Simulation summary

Mn at the coincidence interface of Mo(110) with Ti(0001), one solute atom per 1.05 nm², matched at 15:14 surface cells, rotated by 0.4°, Ti strained by 1.4% and -0.6% by DFT (PBEsol) (remark: the same calculation in r2SCAN missed its lab check; an idealized interface, with no sites tried inside the Ti; the partner has distorted) -> Rice-Wang strengthening energy per solute atom (positive = strengthening, negative = embrittling), solute remaining on the Mo surface 1.54 eV
Zr_Co at the Si-terminated CoSi$_{2}$(111)/Ta-terminated WC-type TaN(0001) coincidence interface, solute coverage 1 atom per 0.86 nm², 7:12 coincidence cell, 10.9° rotation, TaN strained -2.2% and -2.2% by DFT (PBEsol) (remark: the same calculation in r2SCAN missed its lab check; an idealized interface, with no sites tried inside the TaN; the conductor would break within itself first) -> free-surface minus interface segregation energy per solute atom (Rice-Wang, negative = embrittling), with the solute on the CoSi$_{2}$ fracture surface 0.05 eV
Co replacing Al at the Σ7 (321) symmetric tilt boundary about [-111] in CsCl-type NiAl, area per solute atom of 0.92 nm² by DFT (PBEsol) (remark: not checked against measurements) -> change in ideal work of separation per segregant atom, Rice-Wang thermodynamic model, segregant at its most favourable site on either fracture surface (negative if embrittling) 0.36 eV
Zn on the Ti site at the (131) twin boundary in C54 TiSi$_{2}$, one impurity atom per 0.73 nm², a being the shortest cell edge and c the longest by DFT (PBEsol) (remark: not checked against measurements) -> change in ideal work of separation per segregant atom, Rice-Wang thermodynamic model, segregant at its most favourable site on either fracture surface (negative if embrittling) -1.82 eV
bcc Mo Σ3 (111)[1-10] symmetric tilt grain boundary containing Br solute, area per solute atom of 0.69 nm² by RPBE (remark: only its sign in r2SCAN was checked against measurements) -> free-surface minus interface segregation energy per solute atom (Rice-Wang, negative = embrittling), with the solute at its as-cleaved surface site -4.53 eV
Ru(0001)/β-Si$_{3}$N$_{4}$(0001) CSL heterointerface containing Cr, solute coverage 1 atom per 1.58 nm², 25:3 coincidence cell, 30° rotation, Si$_{3}$N$_{4}$ strained 2.6% and 2.6% by DFT (PBEsol) (remark: the same calculation in r2SCAN missed its lab check; an idealized interface, with no sites tried inside the Si3N4; the fracture surfaces are metastable) -> Rice-Wang strengthening energy per solute atom (positive = strengthening, negative = embrittling), solute remaining on the Ru surface -0.26 eV
sulfur at the coincidence-lattice interface between Ru(0001) and the N-terminated (0001) face of WC-type TaN, solute coverage 1 atom per 1.01 nm², 16:13 coincidence cell, 13.9° rotation, TaN strained 2.2% and 2.2% by DFT (PBEsol) (remark: the same calculation in r2SCAN missed its lab check; an idealized interface, with no sites tried inside the TaN; the fracture surfaces are metastable) -> Rice-Wang strengthening energy per solute atom (positive = strengthening, negative = embrittling), solute remaining on the Ru surface -2.65 eV
Ag segregant at the Ti-terminated Ru(0001)/TiN(111) coincidence interface, solute coverage 1 atom per 1.01 nm², 16:13 coincidence cell, 13.9° rotation, TiN strained 0.3% and 0.3% by DFT (PBEsol) (remark: the same calculation in r2SCAN missed its lab check; an idealized interface, with no sites tried inside the TiN; the conductor would break within itself first) -> Rice-Wang strengthening energy per solute atom (positive = strengthening, negative = embrittling), solute remaining on the Ru surface -1.01 eV
Cu substituting for Si at the coincidence interface of B20 CoSi(001) with O-terminated α-quartz SiO2(0001), one solute atom per 1.54 nm², matched at 8:7 surface cells, rotated by 0°, SiO2 strained by 2.9% and 1.8% by r2SCAN meta-GGA (remark: this method missed its lab check; an idealized interface, with no sites tried inside the SiO2; the partner has distorted; r2SCAN probably overstates its magnetism; the host has moments that may be an artifact; the interface was relaxed in a higher electronic state; the conductor would break within itself first; the fracture surfaces are metastable; the bare oxygen-rich face may have a lower form) -> free-surface minus interface segregation energy per solute atom (Rice-Wang, negative = embrittling), with the solute on the CoSi fracture surface -0.45 eV, ΔW$_{sep}$/A, solute on the CoSi fracture surface -0.05 J/m²
Au at the Mo(110)/bcc Ta(110) coincidence interface, areal solute density 1/0.63 nm⁻², commensurate 9:8 surface cells, θ = 19.5°, ε(Ta) = 1.1%, 1.1% by r2SCAN meta-GGA (remark: this method missed its lab check; an idealized interface, with no sites tried inside the Ta; an atom of the conductor has entered the other material) -> Rice-Wang strengthening energy per solute atom (positive = strengthening, negative = embrittling), solute remaining on the Mo surface -1.83 eV, areal change in interface separation energy caused by the solute, solute left on the Mo surface -0.46 J/m²
Ru substituting for Ti at the coincidence interface of C54 TiSi2(001) with Ru(0001), one solute per 0.79 nm² of interface, 1:3 commensurate surface cells, twist angle 29.9°, in-plane strains of 2% and 1.4% in Ru, axes chosen so that a < b < c by r2SCAN meta-GGA (remark: this method missed its lab check; an idealized interface, with no sites tried inside the Ru; the conductor would break within itself first) -> free-surface minus interface segregation energy per solute atom (Rice-Wang, negative = embrittling), with the solute on the TiSi$_{2}$ fracture surface -0.26 eV, ΔW$_{sep}$/A, solute on the TiSi$_{2}$ fracture surface -0.05 J/m²
nickel at the coincidence-lattice interface between Ru(0001) and the Si-terminated (111) face of cubic 3C-SiC, solute coverage 1 atom per 0.76 nm², 4:3 coincidence cell, 30° rotation, SiC strained 1.4% and 1.4% by r2SCAN meta-GGA (remark: this method missed its lab check; an idealized interface, with no sites tried inside the SiC) -> Rice-Wang strengthening energy per solute atom (positive = strengthening, negative = embrittling), solute remaining on the Ru surface 0.12 eV, areal change in interface separation energy caused by the solute, solute left on the Ru surface 0.03 J/m²